Calculated properties

According to r²SCAN+rVV10, Hg$_{2}$K in P6/mmm, hexagonal has a magnetic moment per atom of 0.0 μB/atom. At the HSE06 hybrid DFT level, MoO$_{8}$V$_{2}$ in Pmn2$_{1}$, orthorhombic shows a theoretical smallest direct band-gap energy E$_{g}$,dir of 2.93 eV.